Relaxed structures from a DFT study of an uncharged 180° domain wall in an NbOI2-type monolayer of NbOClI (Cl above, I below)

They can include metastable forms, forms that only their symmetry keeps from distorting, and reference structures, such as a clean host or a free molecule. Many lattices were held, and may come from another functional.

A free-standing sheet (4 Cl, 4 I, 4 Nb and 4 O atoms), relaxed in r2SCAN+rVV10:
16
Lattice="3.8767 0 0 0 14.2986 0 0 0 19" pbc="T T F"
I 0.049 0 7.379
I 0.049 7.149 7.379
I 3.874 3.575 7.704
I 0.102 10.724 7.704
Nb 0.14 1.514 9.679
O 1.974 1.547 9.677
Nb 0.14 5.635 9.679
O 1.974 5.602 9.677
O 2.001 8.697 9.677
Nb 3.836 8.664 9.679
O 2.001 12.751 9.677
Nb 3.836 12.784 9.679
Cl 3.873 3.575 11.234
Cl 0.102 10.724 11.234
Cl 0.049 0 11.623
Cl 0.049 7.149 11.623

A free-standing sheet (8 Cl, 8 I, 8 Nb and 8 O atoms), relaxed in r2SCAN+rVV10:
32
Lattice="3.8767 0 0 0 28.5972 0 0 0 19" pbc="T T F"
I 0.049 0 7.38
I 0.034 7.149 7.381
I 0.049 14.299 7.38
I 0.064 21.448 7.381
I 3.871 3.574 7.703
I 3.871 10.725 7.703
I 0.104 17.872 7.703
I 0.104 25.024 7.703
Nb 0.139 1.514 9.68
O 1.974 1.547 9.677
Nb 0.139 5.634 9.678
O 1.971 5.592 9.676
Nb 0.139 8.665 9.678
O 1.971 8.707 9.676
Nb 0.139 12.784 9.68
O 1.974 12.752 9.677
O 2.001 15.846 9.677
Nb 3.836 15.813 9.68
O 2.005 19.89 9.676
Nb 3.836 19.932 9.678
O 2.005 23.006 9.676
Nb 3.836 22.964 9.678
O 2.001 27.05 9.677
Nb 3.836 27.083 9.68
Cl 3.875 3.573 11.237
Cl 3.875 10.725 11.237
Cl 0.101 17.872 11.237
Cl 0.101 25.024 11.237
Cl 0.049 0 11.624
Cl 0.011 7.149 11.618
Cl 0.049 14.299 11.624
Cl 0.088 21.448 11.618

A free-standing sheet (8 Cl, 8 I, 8 Nb and 8 O atoms), relaxed in r2SCAN+rVV10:
32
Lattice="3.8767 0 0 0 28.5972 0 0 0 19" pbc="T T F"
I 0.037 0 7.382
I 0.037 7.149 7.382
I 0.037 14.299 7.382
I 0.037 21.448 7.382
I 3.869 3.575 7.703
I 3.869 10.724 7.703
I 3.869 17.873 7.703
I 3.869 25.023 7.703
Nb 0.141 1.516 9.679
O 1.973 1.558 9.676
Nb 0.141 5.634 9.679
O 1.973 5.591 9.676
Nb 0.141 8.665 9.679
O 1.973 8.707 9.676
O 1.973 12.741 9.676
Nb 0.141 12.783 9.679
Nb 0.141 15.814 9.679
O 1.973 15.857 9.676
Nb 0.141 19.932 9.679
O 1.973 19.89 9.676
Nb 0.141 22.964 9.679
O 1.973 23.006 9.676
O 1.973 27.039 9.676
Nb 0.141 27.082 9.679
Cl 0.001 3.575 11.239
Cl 0.001 10.724 11.239
Cl 0.001 17.873 11.239
Cl 0.001 25.023 11.239
Cl 0.012 0 11.618
Cl 0.012 7.149 11.618
Cl 0.012 14.299 11.618
Cl 0.012 21.448 11.618

A free-standing sheet (8 Cl, 8 I, 8 Nb and 8 O atoms), relaxed in r2SCAN+rVV10:
32
Lattice="3.8767 0 0 0 28.5972 0 0 0 19" pbc="T T F"
I 0.012 0 7.381
I 0.087 7.149 7.381
I 0.087 14.299 7.381
I 0.012 21.448 7.381
I 0.049 3.575 7.702
I 0.043 10.724 7.703
I 0.049 17.873 7.702
I 0.056 25.023 7.703
Nb 3.786 1.516 9.679
O 1.954 1.557 9.676
Nb 0.189 5.634 9.679
O 2.021 5.592 9.676
Nb 0.191 8.665 9.679
O 2.022 8.707 9.676
O 2.022 12.741 9.676
Nb 0.191 12.783 9.679
Nb 0.189 15.814 9.679
O 2.021 15.856 9.676
O 1.954 19.891 9.676
Nb 3.786 19.932 9.679
O 1.953 23.005 9.676
Nb 3.784 22.964 9.679
O 1.953 27.04 9.676
Nb 3.784 27.082 9.679
Cl 0.049 3.575 11.239
Cl 0.051 10.724 11.238
Cl 0.049 17.873 11.239
Cl 0.048 25.023 11.238
Cl 0.036 0 11.619
Cl 0.063 7.15 11.619
Cl 0.063 14.298 11.619
Cl 0.036 21.448 11.619

A free-standing sheet (4 Cl, 4 I, 4 Nb and 4 O atoms), relaxed in PBEsol:
16
Lattice="3.862 0 0 0 14.2194 0 0 0 19" pbc="T T F"
I 0.049 0 7.4
I 0.049 7.11 7.4
I 0.008 3.555 7.716
I 0.09 10.665 7.716
Nb 0.124 1.512 9.676
O 1.975 1.55 9.666
Nb 0.124 5.597 9.676
O 1.975 5.559 9.666
Nb 3.836 8.622 9.676
O 1.986 8.66 9.666
O 1.986 12.669 9.666
Nb 3.836 12.707 9.676
Cl 0.006 3.555 11.219
Cl 0.092 10.665 11.219
Cl 0.049 0 11.601
Cl 0.049 7.11 11.601

A free-standing sheet (8 Cl, 8 I, 8 Nb and 8 O atoms), relaxed in PBEsol:
32
Lattice="3.862 0 0 0 28.4387 0 0 0 19" pbc="T T F"
I 0.049 0 7.401
I 0.038 7.11 7.401
I 0.049 14.219 7.401
I 0.06 21.329 7.401
I 0.005 3.554 7.716
I 0.005 10.666 7.716
I 0.093 17.773 7.716
I 0.093 24.885 7.716
Nb 0.124 1.512 9.677
O 1.974 1.55 9.666
Nb 0.123 5.596 9.676
O 1.972 5.551 9.665
Nb 0.123 8.623 9.676
O 1.972 8.668 9.665
Nb 0.124 12.707 9.677
O 1.974 12.669 9.666
Nb 3.837 15.732 9.677
O 1.986 15.77 9.666
O 1.989 19.77 9.665
Nb 3.837 19.816 9.676
Nb 3.837 22.842 9.676
O 1.989 22.888 9.665
O 1.986 26.889 9.666
Nb 3.837 26.926 9.677
Cl 0.008 3.554 11.221
Cl 0.008 10.665 11.221
Cl 0.09 17.773 11.221
Cl 0.09 24.885 11.221
Cl 0.049 0 11.602
Cl 0.02 7.11 11.598
Cl 0.049 14.219 11.602
Cl 0.078 21.329 11.598

A free-standing sheet (8 Cl, 8 I, 8 Nb and 8 O atoms), relaxed in PBEsol:
32
Lattice="3.862 0 0 0 28.4387 0 0 0 19" pbc="T T F"
I 0.038 0 7.401
I 0.038 7.11 7.401
I 0.038 14.219 7.401
I 0.038 21.329 7.401
I 0.001 3.555 7.715
I 0.001 10.665 7.715
I 0.001 17.774 7.715
I 0.001 24.884 7.715
Nb 0.124 1.513 9.676
O 1.971 1.559 9.665
Nb 0.124 5.596 9.676
O 1.971 5.551 9.665
Nb 0.124 8.623 9.676
O 1.971 8.668 9.665
Nb 0.124 12.706 9.676
O 1.971 12.661 9.665
Nb 0.124 15.733 9.676
O 1.971 15.778 9.665
Nb 0.124 19.816 9.676
O 1.971 19.77 9.665
Nb 0.124 22.842 9.676
O 1.971 22.888 9.665
Nb 0.124 26.925 9.676
O 1.971 26.88 9.665
Cl 0.008 3.555 11.223
Cl 0.008 10.665 11.223
Cl 0.008 17.774 11.223
Cl 0.008 24.884 11.223
Cl 0.019 0 11.599
Cl 0.019 7.11 11.599
Cl 0.019 14.219 11.599
Cl 0.019 21.329 11.599

A free-standing sheet (8 Cl, 8 I, 8 Nb and 8 O atoms), relaxed in PBEsol:
32
Lattice="3.862 0 0 0 28.4387 0 0 0 19" pbc="T T F"
I 0.021 0 7.401
I 0.078 7.11 7.401
I 0.078 14.219 7.401
I 0.021 21.329 7.401
I 0.049 3.555 7.716
I 0.041 10.665 7.715
I 0.049 17.774 7.716
I 0.057 24.884 7.715
Nb 3.8 1.513 9.676
O 1.95 1.557 9.666
Nb 0.161 5.597 9.676
O 2.01 5.552 9.666
Nb 0.163 8.623 9.676
O 2.011 8.668 9.665
Nb 0.163 12.706 9.676
O 2.011 12.661 9.665
Nb 0.161 15.732 9.676
O 2.01 15.777 9.666
O 1.95 19.772 9.666
Nb 3.8 19.816 9.676
Nb 3.798 22.842 9.676
O 1.95 22.888 9.665
O 1.95 26.88 9.665
Nb 3.798 26.925 9.676
Cl 0.049 3.555 11.223
Cl 0.048 10.665 11.222
Cl 0.049 17.774 11.223
Cl 0.051 24.884 11.222
Cl 0.038 0 11.599
Cl 0.06 7.11 11.599
Cl 0.06 14.219 11.599
Cl 0.038 21.329 11.599
